- IrNi4(110) (space group #87), 11.9 Å slab: r2SCAN (remark: doubtful) work function 4.39 eV
- Ag7Cu (space group #225), neutral N interstitial (N_{i}), 32-atom supercell, elemental reference states: r2SCAN (remark: doubtful) defect formation energy 2.78 eV
- AgMnSnSe4 (space group #74), neutral native Sn interstitial (Sn_{i}), 28-atom supercell, elemental reference states: PET-OMat-S (machine-learned potential) defect formation energy 0.27 eV
- PtN2O2 (space group #166), substitutional Ni on the Pt site (Ni_{Pt}), 1/7 substitution: DD-RSH-CAM (remark: doubtful) calculated widest gap near the Fermi level 3.390 eV
- Mn5Fe3Co4Si4 (space group #215): PET-OMat-S (machine-learned potential) volume 11.0 Å³/atom
- Sr3CaFe4O12 (space group #38), neutral missing Sr atom (v_{Sr}) (site 1 of 3), simulation box of 40 atoms: PBEsol (remark: doubtful) net spin moment of the cell 26.13 μB
- ScZrRh2 (space group #225), substitutional Hf on the Zr site (Hf_{Zr}), 1/8 substitution: r2SCAN density of states within about 0.4 eV of the Fermi level 0.721 states/eV per atom
- MnFe6Ni7 (space group #123): PBEsol+DMFT largest lasting moment of a d shell in the paramagnet 2.355 μB, largest instantaneous moment of a d shell 2.882 μB
- NbSe2I2 (space group #12): HSE06+D3 calculated band gap 1.83 eV
- TaCu5(110) (space group #123), 5.7 Å slab: LDA (remark: doubtful: it includes the strain energy of another functional's geometry) surface energy 2.46 J/m2
- PtNi2B (space group #63), neutral O interstitial (O_{i}), simulation box of 24 atoms: r²SCAN+rVV10 density of states within about 0.4 eV of the Fermi level 0.618 states/eV per atom
- B2 IrAl (space group #221), substitutional Pb on the Al site (Pb_{Al}), 6.25% Pb-doped: r2SCAN lattice constant a 3.021 Å, mean distance from the doped site to its 8 nearest neighbours 2.696 Å, change in volume per atom 2.873 %